Calculated properties

compound & symmetry & system & functional & remark & calculated largest eigenvalue gap in the neighborhood of the Fermi level [eV] & calculated energy separation between the highest filled and lowest empty states [eV] \\
\hline
ScInN2 & P3m1 & Ca substituting for Sc (site 2 of 2), 1 in 8 & PBEsol & - & 1.097 & 0.000 \\
VNbO5 & Pnma & vanadium-site Hf (Hf_V), 1 in 4 & HLE16 & doubtful: the moment doesn't fit the electron count, so bands are partly filled on this k-mesh & 1.683 & 0.000 \\
Ra2MgSb2 & Ibam & Ba substituting for Ra, 1 in 12 & r2SCAN+rVV10 & - & 0.998 & 0.998 \\
Si6CGe5 & C2 & Si-site Al (AlSi) (site 2 of 3), 1 in 24 & r2SCAN & - & 0.360 & 0.000 \\